| compound | case | theory | remark | result |
|---|---|---|---|---|
| amorphous Al2O3 with 7.2 OH per nm² | reaction O-[C3H9Si]* + Mo(NtBu)2(NMe2)2 → O-Mo(NtBu)2(NMe2)* + [C3H9Si]NMe2 (Mo(NtBu)2(NMe2)2 = bis(tert-butylimido)bis(dimethylamido)molybdenum) at a full inhibitor layer of (dimethylamino)trimethylsilane (bound by SiMe3(NMe2) + H* → SiC3H9* + C2H7N; 2.7 per nm²), less one molecule per cell,, 1.11 nm² cell | HSE06-D3(BJ)//r2SCAN+rVV10 | not checked against measurements; one patch of a glass that a learned potential made; the slab has a lower form | transition-state energy relative to the separated reactants 0.55 eV; energy of the adsorbed products relative to the separated reactants 0.10 eV; ΔE, separated reactants → separated products -0.12 eV |
| atomic F adsorbed on α-cristobalite SiO2(101) with 4.9 Si-CH3 per nm² | coverage 0.61 per nm² | r2SCAN+rVV10 | at best metastable, as a reacted form is lower in r2SCAN+rVV10; a bond of the surface opens | shortest adsorbate–surface F–Si distance 1.60 Å |
| hydroxylated (-111) surface of monoclinic HfO2 with 2.3 terminal and 2.3 bridging OH groups per nm² | surface Hf atom (bonded to 6 O, and to F of the adsorbate; 1.6 Å below the adsorbate-free surface's top heavy atom) beside reacted CF2 (split into CHF (with H from the slab, on O) and F (on Hf)), coverage 0.76 per nm² | r2SCAN+rVV10 | other products may be lower | Hf-O bond length (min) 2.06 Å; maximum Hf–O bond length 2.64 Å; Hf–F(ads) bond length 1.99 Å |
| W at an Ni site in a-Ni50Ta50 | mean over sites | RPBE on r2SCAN geometries | not checked against measurements; a learned potential made the glass; only 2 sites gave a value; sites were chosen for an easy hop of the host's atom | E_bind to an adjacent Ni vacancy (> 0 for attraction) 0.18 eV |
| clean Ru(0001) | C atom (in C10H9Ru; bonded to 2 C and Ru, and to 3 Ru of the surface) of the adsorbed product of the step RuCp2 → C10H9Ru* + H* (RuCp2 dissociates at a C-H bond of a ring), coverage 0.99 per nm² | r2SCAN ΔSCF on r2SCAN+rVV10 geometries | its lab check passed, but had no case like this; the product may have lower forms | carbon 1s electron binding energy below the Fermi level after calibration against a single experimental peak 284.59 eV |
| decomposition of adsorbed Al(CH2CHCH2)(C2H5)2 to adsorbed Al(CH2CHCH2)(C2H5) and adsorbed C2H5 on Al/Rh-terminated RhAl(110) | - | harmonic transition-state theory on rev-vdW-DF2 | this method missed its lab check on barriers; a bond is so stretched that an adsorbate may be little more than its pieces | log10 of the reverse rate coefficient in s⁻¹ per surface site at 300 °C, for unit coverages of the reacting species 9.0 |
| HfF4 (100) | reaction Hf* + 4 F* + CH4(g) → Hf vacancy + HfF3(CH3)(g) + HF(g) at a top Hf atom (originally bonded to 6 F), 1.52 nm² cell | ωB97M-V//r2SCAN+rVV10 | r2SCAN+rVV10 missed its lab check on which materials etch | energy change of the overall reaction per etched atom 5.89 eV |
| interstitial hydrogen near the interface of SiO2 with Si0.5Ge0.5(001) pseudomorphically strained to Si | 0.4 Å into the amorphous SiO2 from interface 1, bonded to 1 Si at charge +1, bonded to 1 Si at charge -1 | HSE06 | one site in one model; includes a wider rearrangement of the stack; this method missed its lab check | energy of the +1/-1 transition level relative to the valence-band edge of Si0.5Ge0.5 0.57 eV; E_CBM(Si0.5Ge0.5) − ε(+1/-1) 0.16 eV; (+1/-1) charge transition level above the a-SiO2 VBM 4.59 eV; conduction band minimum of amorphous SiO2 minus the (+1/-1) charge transition level 2.88 eV |
| β-Si3N4(0001) with 6.0 NH2 and 6.0 NH per nm² | N atom (in Cl2H2NSi; bonded to 2 H and Si; donating an H bond to N) of the adsorbed product of the step N-SiCl3* + NH3 → N-SiCl2(NH2)* + HCl (earlier: SiCl4 binds at N-H and loses Cl as HCl), coverage 0.67 per nm² | PBEsol ΔSCF on r2SCAN+rVV10 geometries | its lab check passed, but had no case like this; the product may have lower forms | N 1s XPS peak position on a binding-energy scale zeroed at the adsorbate-free surface's vacuum level and calibrated with one measured line 402.61 eV; binding energy offset of the nitrogen 1s photoemission peak from the substrate's own peak 2.06 eV |
| H2* on F-precovered Mo(321), 10.8 F nm⁻² | 1.11 nm² cell | RPBE//rev-vdW-DF2 | a rough estimate, and no saddle | energy cost of forcing the molecule through the layer, with respect to the gas 0.59 eV |
| NH2NH/TiN(100) with mixed N/Ti termination | - | optB88-vdW//rev-vdW-DF2 | the same calculation in rev-vdW-DF2 missed its lab check | formation energy relative to NH3(g) and H2(g) 0.82 eV |
| aniline adsorbed on bare NiSi(010), in the setting Pnma, whose b is the shortest axis | coverage 0.89 per nm², intact | r2SCAN+rVV10 | the thin slab distorts; the surface is metastable, as it has a lower form | net charge of the adsorbed species by Bader partitioning -1.30 e; adsorbate-induced work function change -1.12 eV |